First-principles data

## 4H-SiC(0001) slab whose top-layer Si atoms are each capped with a single H, etch step (*C)3Si• + HF(g) → (*C)3SiF + H(g) (the dangling bond taking F from HF), 0.98 nm² cell
r2SCAN+rVV10 results
remark: on the hexagonally stacked one of this polytype's two terraces
Si-F distance at the transition state (a bond that the reaction forms): 2.07 Å
F-H distance at the transition state (a bond that the reaction breaks): 1.26 Å
lower bound on the transition state's imaginary frequency: 666 cm-1